DFT (PBEsol) run on ScGaAl2O6 (R3, #146), ordered R3 structure with 75% unlike-atom pairs finished: energy difference ΔE with respect to the R3 arrangement having 100% dissimilar-atom pairs = 11.65 meV atom⁻¹
SCAN run on InGa2AlO6 (R3), R3 order with 42% unlike pairs (remark: doubtful: it includes the strain energy of another functional's geometry) finished: energy difference ΔE with respect to the R3 arrangement having 100% dissimilar-atom pairs = 3.182 meV atom⁻¹